Calculated properties

1. MoN in P63/mmc, +0.8% biaxial strain in the (0001) plane: PET-OMAD-S (machine-learned potential) strain-induced change in total energy 2.271 meV per atom, average in-plane normal stress (+ tensile, − compressive) 4.582 GPa
2. ordered InGa0.5Al0.5S3 in Cm: r2SCAN me* 0.19 mₑ